Simulation summary

## face-centered cubic gold, neutral interstitial C atom, 27-atom supercell, referenced to the pure elements
DFT-PBE results
remark: doubtful: it includes the strain energy of another functional's geometry
formation energy E_f: 5.02 eV

## MgGeTi2O6 in No. 146, neutral interstitial Mg, 40-atom supercell, referenced to the pure elements
DFT-PBEsol results
formation energy E_f: 0.35 eV

## calcium fluoride (CaF2) in No. 139, neutral interstitial H atom, +1.5% biaxial (001) strain, 24-atom supercell, Ca-rich conditions
MACE-MPA-0+D3(BJ) (machine-learned potential) results
formation energy E_f: 2.16 eV

## intermetallic GaNi2Al in No. 225, neutral Al-on-Ni antisite defect, 32-atom supercell, referenced to the pure elements
DFT-PBE results
formation energy E_f: 1.45 eV

## Si7C in No. 215, neutral Si vacancy (next to 1 C), Si-rich limit, 32-atom supercell
PET-OMAD-S (machine-learned potential) results
formation energy E_f: 2.20 eV

## ScBiFe2O6 in R3, neutral Bi vacancy, 40-atom cell, from the pure elements
DFT-PBE results
formation energy E_f: 2.72 eV

## Al4P3As in No. 8, neutral As-on-Al antisite defect (site 1 of 4), 48-atom supercell, referenced to the pure elements
DFT-r2SCAN results
formation energy E_f: 2.98 eV

## yttrium niobate (YNbO4) in No. 13, neutral O vacancy (4-fold site), 24-atom supercell, referenced to the pure elements
DFT-r2SCAN results
remark: doubtful: it includes the strain energy of another functional's geometry
formation energy E_f: 6.10 eV

## In4PAs3 in No. 160, neutral In vacancy (site 4 of 4), 32-atom supercell, referenced to the pure elements
PBE+D3(BJ) results
remark: doubtful: it includes the strain energy of another functional's geometry
formation energy E_f: 3.57 eV

## lanthanum copper germanide (LaCu2Ge2) in No. 139, neutral Ge vacancy, 25-atom supercell, referenced to the pure elements
DFT-r2SCAN results
remark: doubtful: it includes the strain energy of another functional's geometry
formation energy E_f: 2.15 eV

## intermetallic YGa2 in No. 191, neutral Ga vacancy, Y-rich limit, 24-atom supercell
PET-OMat-S (machine-learned potential) results
formation energy E_f: 0.51 eV

## wurtzite cadmium sulphide in No. 186, neutral S vacancy, -1.6% biaxial (0001) strain, 36-atom supercell, Cd-rich conditions
DFT-PBE results
formation energy E_f: 1.19 eV

## AlSb in P3m1, neutral Al vacancy, under +1% of biaxial strain in the (0001) plane, 36-atom cell, Al-rich
PET-OMat-S (machine-learned potential) results
formation energy E_f: 2.56 eV

## scandium gallium aluminum oxide (Sc2GaAlO6) in No. 146, neutral O vacancy (site 2 of 2), 40-atom supercell, referenced to the pure elements
SevenNet-0 (machine-learned potential) results
formation energy E_f: 5.72 eV

## intermetallic Li2AgIn in No. 216, neutral In-on-Ag antisite defect, 32-atom supercell, referenced to the pure elements
DFT-r2SCAN results
formation energy E_f: -0.24 eV

## magnesium tin arsenide (Mg2Sn2As3) in No. 160, neutral Mg-on-Sn antisite defect (6-fold site), 28-atom supercell, referenced to the pure elements
PET-MAD-S 1.6 (machine-learned potential) results
formation energy E_f: -1.25 eV